First-principles data

compound & system & functional & remark & result \\
\hline
splitting of chemisorbed CHOH into adsorbed HCO and a hydrogen adatom on Al-terminated Al$_3$Ta(110) & - & harmonic transition-state theory on optB88-vdW//rev-vdW-DF2 & the same calculation in rev-vdW-DF2 missed its lab check on barriers & log₁₀ of the forward rate constant k$_f$ (s⁻¹) at 200 °C 4.8; log₁₀ of the forward rate constant k$_f$ (s⁻¹) at 300 °C 6.3; log₁₀ of the forward rate constant k$_f$ (s⁻¹) at 400 °C 7.3 \\
surface step CH$_3$CO* + O* → CH$_2$CO* + OH* on the (0001) face of cobalt & - & harmonic transition-state theory on rev-vdW-DF2 & this method missed its lab check on barriers & 200 °C forward rate constant per site at unit coverages, log10(k/s⁻¹) 1.4; 300 °C forward rate constant per site at unit coverages, log10(k/s⁻¹) 3.4; 400 °C forward rate constant per site at unit coverages, log10(k/s⁻¹) 4.8; log10 k$_b$ (s⁻¹ per site, unit coverages) at 300 °C 7.0 \\
the reaction cyclo[CH(SiH3)CHCHCHCH]* → (Cp)* + SiH3* on Si-terminated NiSi2(111) & - & harmonic transition-state theory on optB88-vdW//rev-vdW-DF2 & the same calculation in rev-vdW-DF2 missed its lab check on barriers & log₁₀ of the forward rate constant k$_f$ (s⁻¹) at 200 °C -1.1; log₁₀ of the forward rate constant k$_f$ (s⁻¹) at 300 °C 1.5; log₁₀ of the forward rate constant k$_f$ (s⁻¹) at 400 °C 3.3; log10 k$_b$ (s⁻¹ per site, unit coverages) at 300 °C -2.0; log10 γ at 300 °C, γ = reaction probability per gas-surface collision -5.3 \\
reaction MeCpH* → (MeCp)* + H* on Pt(111) & MeCpH: 1-methylcyclopentadiene & harmonic transition-state theory on RPBE//rev-vdW-DF2 & - & log₁₀ of the forward rate constant k$_f$ (s⁻¹) at 200 °C 8.0; log₁₀ of the forward rate constant k$_f$ (s⁻¹) at 300 °C 9.0; log₁₀ of the forward rate constant k$_f$ (s⁻¹) at 400 °C 9.8; log10 k$_b$ (s⁻¹ per site, unit coverages) at 300 °C 7.4; log10 γ at 300 °C, γ = reaction probability per gas-surface collision -4.4 \\
RuO(CH$_2$CHCH$_2$)(ads) → Ru(CH$_2$CHCH$_2$)(ads) + O(ads) on the Ru(0001) surface & - & harmonic transition-state theory on r2SCAN+rVV10//rev-vdW-DF2 & the same calculation in rev-vdW-DF2 missed its lab check on barriers & log₁₀ of the forward rate constant k$_f$ (s⁻¹) at 200 °C 8.2; log₁₀ of the forward rate constant k$_f$ (s⁻¹) at 300 °C 9.2; log₁₀ of the forward rate constant k$_f$ (s⁻¹) at 400 °C 9.8; log10 k$_b$ (s⁻¹ per site, unit coverages) at 300 °C 6.4 \\
reaction Ir(MeCp)* + O* → Ir(cyclo[C(CH2)CHCHCHCH])* + OH* on Ir(111) & - & harmonic transition-state theory on rev-vdW-DF2 & this method missed its lab check on barriers; the barrier may be too low, as DFT didn't follow the whole path & 200 °C forward rate constant per site at unit coverages, log10(k/s⁻¹) -0.4; 300 °C forward rate constant per site at unit coverages, log10(k/s⁻¹) 1.8; 400 °C forward rate constant per site at unit coverages, log10(k/s⁻¹) 3.4; log10 k$_b$ (s⁻¹ per site, unit coverages) at 300 °C 5.9 \\
the reaction Rh(CH2CHCCH2)(Cp)* → Rh(Cp)* + CH2CHCCH2* on Rh(111) & - & harmonic transition-state theory on rev-vdW-DF2 & this method missed its lab check on barriers & log₁₀ of the forward rate constant k$_f$ (s⁻¹) at 200 °C 11.7; log₁₀ of the forward rate constant k$_f$ (s⁻¹) at 300 °C 11.9; log₁₀ of the forward rate constant k$_f$ (s⁻¹) at 400 °C 12.0; log10 k$_b$ (s⁻¹ per site, unit coverages) at 300 °C 11.7 \\
HCOOH(a) → COOH(a) + H(a) on the Mo(110) surface with a preadsorbed oxygen density of 6.2 atoms/nm² & surface cell area 1.12 nm² & harmonic transition-state theory on r2SCAN+rVV10//rev-vdW-DF2 & the same calculation in rev-vdW-DF2 missed its lab check on clean surfaces' barriers; the layer rearranges into a higher form than its reference, and a lower one may exist; the barrier may be too high, as the path starts above the reactants' lowest state & log₁₀ of the forward rate constant k$_f$ (s⁻¹) at 200 °C 10.3; log₁₀ of the forward rate constant k$_f$ (s⁻¹) at 300 °C 10.9; log₁₀ of the forward rate constant k$_f$ (s⁻¹) at 400 °C 11.3 \\